rhombohedral In<sub>7</sub>AlAs<sub>8</sub> (space group No. 160), neutral indium vacancy (site 5 of 7), 48-atom cell, chemical potentials of the pure elements
functional: r2SCAN+D3(BJ)-ATM
remark: doubtful: it includes the strain energy of another functional's geometry
energy of formation: 3.95 eV

(110)-oriented tetragonal WPt<sub>5</sub>Cu<sub>4</sub> surface (space group No. 123), 7.8 Å thick
functional: r²SCAN
surface formation energy: 2.18 J m⁻²